an isolated pair of neutral Mg and Cr atoms, lowest electronic state found by scalar-relativistic r²SCAN => HOMO energy at 1.6 Å -3.57 eV, HOMO energy at 1.8 Å -3.60 eV, HOMO energy at 2 Å -3.65 eV, HOMO energy at 2.2 Å -3.73 eV, HOMO energy at 2.4 Å -3.81 eV, HOMO energy at 2.6 Å -3.89 eV
isolated Ag⁰–Te⁰ atom pair, lowest electronic state found by scalar-relativistic r²SCAN => HOMO energy at 0.8 Å -1.61 eV, HOMO energy at 0.9 Å -1.56 eV, HOMO energy at 1 Å -4.15 eV, HOMO energy at 1.1 Å -5.86 eV, HOMO energy at 1.2 Å -6.11 eV, HOMO energy at 1.3 Å -5.79 eV
isolated He⁰–Ir⁰ atom pair, lowest electronic state found by scalar-relativistic r²SCAN => HOMO energy at 0.8 Å -5.99 eV, HOMO energy at 0.9 Å -5.88 eV, HOMO energy at 1 Å -5.78 eV, HOMO energy at 1.1 Å -5.61 eV, HOMO energy at 1.2 Å -5.44 eV, HOMO energy at 1.3 Å -5.30 eV
isolated Rh⁰–Cd⁰ atom pair, lowest electronic state found by scalar-relativistic r²SCAN => HOMO energy at 2.4 Å -3.92 eV
neutral Ni atom interacting with a second neutral Ni atom in vacuum, lowest electronic state found by scalar-relativistic r²SCAN => HOMO energy at 1.2 Å -3.92 eV, HOMO energy at 1.3 Å -3.45 eV, HOMO energy at 1.4 Å -3.24 eV, HOMO energy at 1.5 Å -3.38 eV, HOMO energy at 1.6 Å -3.57 eV, HOMO energy at 1.8 Å -3.75 eV
isolated Be⁰–Si⁰ atom pair, lowest electronic state found by scalar-relativistic r²SCAN => HOMO energy at 0.05 Å -10.32 eV, HOMO energy at 0.07 Å -9.98 eV, HOMO energy at 0.1 Å -9.65 eV, HOMO energy at 0.125 Å -9.50 eV, HOMO energy at 0.15 Å -9.41 eV, HOMO energy at 0.2 Å -9.26 eV
an isolated pair of neutral H and Bi atoms, lowest electronic state found by scalar-relativistic r²SCAN => HOMO energy at 0.07 Å -5.29 eV, HOMO energy at 0.1 Å -5.30 eV, HOMO energy at 0.125 Å -5.34 eV, HOMO energy at 0.15 Å -5.37 eV, HOMO energy at 0.2 Å -5.39 eV, HOMO energy at 0.25 Å -5.43 eV
an isolated pair of neutral Na and Sc atoms, lowest electronic state found by scalar-relativistic r²SCAN => HOMO energy at 1.5 Å -2.83 eV, HOMO energy at 1.6 Å -3.02 eV, HOMO energy at 1.8 Å -3.20 eV, HOMO energy at 2 Å -3.17 eV, HOMO energy at 2.2 Å -3.01 eV, HOMO energy at 2.4 Å -2.82 eV